| formula | case | method | remark | ¹⁷O quadrupole coupling C_Q (eQV_zz/h) [MHz] | electric-field-gradient (EFG) asymmetry η |
|---|---|---|---|---|---|
| In-Ga-O in the amorphous phase (In:Ga at. ratio 1:5) | O atom (bonded to 1 In and 2 Ga; 2.72 Å from the defect) at interstitial H (charge -1; as H on metal; nearest metals Ga at 1.7 Å, Ga at 1.8 Å, Ga at 2.3 Å, Ga at 2.8 Å and In at 3.3 Å) | r²SCAN | such values missed their lab check; a learned potential made the glass; usually not the lowest form at this charge | 6.42 | 0.15 |